Computed values

When orthorhombic LiNiMnO4 in No. 74 (double counting: following, bands: pbesol, kelvin: 600) is calculated with PBEsol+DMFT at 600 K, paramagnetic, the gap of the paramagnet by DMFT is 0.0 eV, the paramagnet's largest lasting local moment along one axis by DMFT is 2.92 μB and the largest instantaneous local moment along one axis by DMFT is 3.12 μB.

We ran r2SCAN+U+rVV10 on orthorhombic CuSiO3 in No. 62 and found that its largest altermagnetic splitting is 0.19 eV, its mean altermagnetic splitting is 0.024 eV and its lead of the best altermagnetic order over the best other is 1.6 meV per magnetic atom.